r2SCAN gives Mn₆Fe₃Se₁₀ (C222, orthorhombic) a net moment of 0.8 μB per atom.